First-principles data

| Compound | Symmetry | Case | Functional | Work function [eV] | experimental value |
|---|---|---|---|---|---|
| Zr-Nb-Rh compound Zr$_{2}$Nb$_{2}$Rh | I4/mmm | (001) facet | r²SCAN | 3.6 | - |
| TaMn2Pt9 | P4/mmm | (111) surface | r²SCAN | 4.8 | - |
| platinum (Pt) | Fm$\bar{3}$m | (331) facet | r²SCAN | 5.4 | work function 5.12 eV ((331) face, relative to total-emission value 5.32 eV, field emission) |
| terbium titanium phosphide TbTiP | P4/nmm | (001) facet | r²SCAN | 2.7 | - |
| HfZr5N3 | C2/m | (010) surface | r²SCAN | 3.1 | - |
| Lu-Fe-Al compound Lu$_{2}$FeAl$_{3}$ | R$\bar{3}$m | (01$\bar{1}$2) facet | r²SCAN | 3.6 | - |
| strontium nickel antimonide SrNi$_{2}$Sb$_{2}$ | I4/mmm | (105) facet, NSP calculation | r2SCAN+rVV10 | 3.4 | - |
| samarium bismuth oxide Sm$_{2}$BiO$_{2}$ | I4/mmm | (102) facet | r2SCAN+rVV10 | 3.7 | - |
| Mg-Zr-Ir compound Mg$_{2}$ZrIr$_{3}$ | P$\bar{3}$m1 | (11$\bar{2}$2) facet | r²SCAN | 3.9 | - |
| manganese iron germanide Mn$_{4}$FeGe$_{3}$ | P$\bar{3}$1m | (10$\bar{1}$2) facet | r²SCAN | 4.4 | - |
| hafnium manganese germanide Hf$_{2}$Mn$_{3}$Ge | P6$_{3}$/mmc | (10$\bar{1}$0) facet | r²SCAN | 4.4 | - |
| Ba-Pd-Sn compound Ba$_{2}$Pd$_{5}$Sn$_{3}$ | Ibam | (010) facet | r²SCAN | 3.5 | - |
| A15 trimolybdenum silicide | - | (111) facet | r2SCAN+rVV10 | 4.2 | - |
| Zr$_{3}$GeSi | Cmmm | (131) facet | r²SCAN | 3.7 | - |
| La-Sn compound La$_{2}$Sn$_{5}$ | Cmmm | (171) facet | r²SCAN | 3.5 | - |
| Ti-Os compound Ti$_{5}$Os | Cmmm | (100) facet | r²SCAN | 4.5 | - |